MgAg<sub>4</sub>Au<sub>5</sub> in P4/mmm
functional: r2SCAN meta-GGA
remark: elastically unstable
11 component of the elastic stiffness tensor in Voigt notation: 108 GPa
12 component of the elastic stiffness tensor in Voigt notation: 119 GPa
13 component of the elastic stiffness tensor in Voigt notation: 113 GPa
33 component of the elastic stiffness tensor in Voigt notation: 147 GPa
44 component of the elastic stiffness tensor in Voigt notation: 44.2 GPa
66 component of the elastic stiffness tensor in Voigt notation: 65.4 GPa

ordered ScSb<sub>0.25</sub>As<sub>0.75</sub> in Cmmm
functional: r2SCAN meta-GGA
11 component of the elastic stiffness tensor in Voigt notation: 156 GPa
12 component of the elastic stiffness tensor in Voigt notation: 32.5 GPa
13 component of the elastic stiffness tensor in Voigt notation: 69.3 GPa
22 component of the elastic stiffness tensor in Voigt notation: 191 GPa
23 component of the elastic stiffness tensor in Voigt notation: 33.8 GPa
33 component of the elastic stiffness tensor in Voigt notation: 152 GPa

BaNi<sub>4</sub>In<sub>6</sub> in I-42m
functional: r2SCAN meta-GGA
11 component of the elastic stiffness tensor in Voigt notation: 154 GPa
12 component of the elastic stiffness tensor in Voigt notation: 33.2 GPa
13 component of the elastic stiffness tensor in Voigt notation: 53.2 GPa
33 component of the elastic stiffness tensor in Voigt notation: 150 GPa
44 component of the elastic stiffness tensor in Voigt notation: 48.1 GPa
66 component of the elastic stiffness tensor in Voigt notation: 37.4 GPa

C<sub>15</sub>H<sub>14</sub>N<sub>2</sub>O in P-1
functional: r²SCAN+rVV10
44 component of the elastic stiffness tensor in Voigt notation: 2.9 GPa
55 component of the elastic stiffness tensor in Voigt notation: 5.7 GPa
66 component of the elastic stiffness tensor in Voigt notation: 9.1 GPa
14 component of the elastic stiffness tensor in Voigt notation: 0.2 GPa
15 component of the elastic stiffness tensor in Voigt notation: -0.3 GPa
16 component of the elastic stiffness tensor in Voigt notation: -1.6 GPa